Calculated properties

## reaction [CH3][N]1[SiH]2[N]([CH3])[C]12[CH3]* → cyclo[C(CH3)(NCH3)N(CH3)SiH]* on Ir(111)
optB88-vdW//rev-vdW-DF2 results
remark: the same calculation in rev-vdW-DF2 missed its lab check; a pose with a barely broken bond is lower; it probably has a faster way to split; further bonds break past the saddle; the top lies below the separated reactants or products
activation energy (E_a) relative to the adsorbed reactant state: 0.40 eV

## bond scission of adsorbed BHBr2 that gives BHBr* and Br* on molybdenum (321)
rev-vdW-DF2 results
remark: this method missed its lab check
activation energy (E_a) relative to the adsorbed reactant state: 0.01 eV
E_a,app (from the gas-phase reactant): -2.85 eV

## SiI2N(CH3)2* → N(CH3)2* + SiI2* on the Si-terminated TiSi(210) surface (b < c < a)
RPBE//rev-vdW-DF2 results
remark: the barrier may be too low, as DFT didn't follow the whole path
activation energy (E_a) relative to the adsorbed reactant state: 1.46 eV

## C2* decomposition to 2 C* over cobalt (0001)
r²SCAN+rVV10//rev-vdW-DF2 results
remark: the same calculation in rev-vdW-DF2 missed its lab check; its magnetic state may differ from rev-vdW-DF2's
activation energy (E_a) relative to the adsorbed reactant state: 2.15 eV

## surface reaction Al(CH2CHCH2)I_ads → AlI_ads + CH2CHCH2_ads at the Al/Rh-terminated (110) surface of RhAl
rev-vdW-DF2 results
remark: this method missed its lab check
activation energy (E_a) relative to the adsorbed reactant state: 0.33 eV

## the reaction Ta(NH2)Br* → Ta(NH)Br* + H* on N-terminated ε-TaN(10-11)
r²SCAN+rVV10//rev-vdW-DF2 results
remark: the same calculation in rev-vdW-DF2 missed its lab check
activation energy (E_a) relative to the adsorbed reactant state: 0.91 eV

## CH3C(C)C(CH)O(ads) → CH3C(C)CO(ads) + CH(ads) on Ru(0001)
optB88-vdW//rev-vdW-DF2 results
remark: the same calculation in rev-vdW-DF2 missed its lab check
activation energy (E_a) relative to the adsorbed reactant state: 0.43 eV

## reaction HI* → H* + I* on Mo/N-terminated β-Mo2N(001)
r²SCAN+rVV10//rev-vdW-DF2 results
remark: the same calculation in rev-vdW-DF2 missed its lab check
activation energy (E_a) relative to the adsorbed reactant state: 0.12 eV
E_a,app (from the gas-phase reactant): -0.74 eV

## dissociation of adsorbed CH3O into HCHO* and H* on Si-terminated t-MoSi2(112) (tetragonal)
RPBE//rev-vdW-DF2 results
activation energy (E_a) relative to the adsorbed reactant state: 1.86 eV

## dissociation of adsorbed BHOC(CF3)(CHC(CF3)(O)) into adsorbed BOC(CF3)(CHC(CF3)(O)) and an adsorbed H atom on the (211) surface of Rh
rev-vdW-DF2 results
remark: this method missed its lab check
activation energy (E_a) relative to the adsorbed reactant state: 0.10 eV

## the reaction RuCl(CO)3* → RuCl(CO)2* + CO* on Al-terminated RuAl(100)
r²SCAN+rVV10//rev-vdW-DF2 results
remark: the same calculation in rev-vdW-DF2 missed its lab check; the saddle has no imaginary mode on a rigid slab
activation energy (E_a) relative to the adsorbed reactant state: 0.59 eV

## fragmentation of surface-bound CHC into surface-bound CH and a carbon adatom on the silicon-terminated (021) face of C49 TiSi2 (axes chosen so that a < c < b)
RPBE//rev-vdW-DF2 results
activation energy (E_a) relative to the adsorbed reactant state: 0.78 eV

## dissociation of adsorbed CH2C(CH2)NH2 into CH2C(CH2)NH* and H* on Si-terminated CoSi2(111)
r²SCAN+rVV10//rev-vdW-DF2 results
remark: the same calculation in rev-vdW-DF2 missed its lab check
activation energy (E_a) relative to the adsorbed reactant state: 0.95 eV

## Ni(CH3C(O)CHC(CH2)O)(acac)(ads) → Ni(acac)(ads) + CH3C(O)CHC(CH2)O(ads) on Ni(111), acac: acetylacetonate
optB88-vdW//rev-vdW-DF2 results
remark: the same calculation in rev-vdW-DF2 missed its lab check
activation energy (E_a) relative to the adsorbed reactant state: 0.96 eV

## the reaction CH3O* → CH3* + O* on Al/Ir-terminated IrAl(110)
r²SCAN+rVV10//rev-vdW-DF2 results
remark: the same calculation in rev-vdW-DF2 missed its lab check
activation energy (E_a) relative to the adsorbed reactant state: 1.65 eV

## surface reaction BN_ads → B_ads + N_ads on the Si termination of IrSi(011) (cell parameters b < a < c)
rev-vdW-DF2 results
remark: this method missed its lab check
activation energy (E_a) relative to the adsorbed reactant state: 2.75 eV

## dissociation of adsorbed AlClF2 into AlClF* and F* on Al-terminated Al3Ta(110)
RPBE//rev-vdW-DF2 results
activation energy (E_a) relative to the adsorbed reactant state: 0.73 eV
E_a,app (from the gas-phase reactant): -1.03 eV

## the reaction SiHOC(CH3)(CHC(CH3)(O))* → SiOC(CH3)(CHC(CH3)(O))* + H* on Ni/Si-terminated NiSi(111)
RPBE//rev-vdW-DF2 results
remark: the saddle has no imaginary mode on a rigid slab; the saddle is mainly another motion than the bond's breaking
activation energy (E_a) relative to the adsorbed reactant state: 0.73 eV

## elementary step cyclo[CH(SiCl3)CHCHCHCH]_ads → Cp_ads + SiCl3_ads at the silicon-terminated TaSi2(10-12) surface
r²SCAN+rVV10//rev-vdW-DF2 results
remark: the same calculation in rev-vdW-DF2 missed its lab check
activation energy (E_a) relative to the adsorbed reactant state: 1.77 eV
E_a,app (from the gas-phase reactant): 0.29 eV

## elementary step RhF6* → RhF5* + F* on the Si-terminated (011) surface of MnP-type RhSi (axes b < a < c)
rev-vdW-DF2 results
remark: this method missed its lab check; it probably has a faster way to split
activation energy (E_a) relative to the adsorbed reactant state: 0.21 eV
E_a,app (from the gas-phase reactant): -6.07 eV

## the reaction Cu(dmap)2* → Cu(CH3N(CH3)CH2CH(CH2)O)(dmap)* + H* on Al-terminated θ-CuAl2(001) precovered with 21.9 Cu per nm², 1.83 nm² cell, dmap: 1-dimethylamino-2-propoxide
optB88-vdW//rev-vdW-DF2 results
remark: the same calculation in rev-vdW-DF2 missed its lab check on clean surfaces' barriers; the surface itself rearranges; a bond is so stretched that an adsorbate may be little more than its pieces; the layer has a lower arrangement that the search missed; the barrier may be far too high, as the path may not begin at the reactant's lowest pose; the layer rearranges into a lower form than its reference; the layer is metastable
activation energy (E_a) relative to the adsorbed reactant state: 2.00 eV

## the reaction AlH2(N(CH3)3)* → AlH2* + N(CH3)3* on W(110)
RPBE//rev-vdW-DF2 results
activation energy (E_a) relative to the adsorbed reactant state: 1.16 eV

## reaction AlH2(Cp)* → AlH(Cp)* + H* on Al-terminated γ-TiAl(110)
rev-vdW-DF2 results
remark: this method missed its lab check; a bond is so stretched that an adsorbate may be little more than its pieces; the saddle has no imaginary mode on a rigid slab; the path may not begin at the reactant's pose
activation energy (E_a) relative to the adsorbed reactant state: 0.23 eV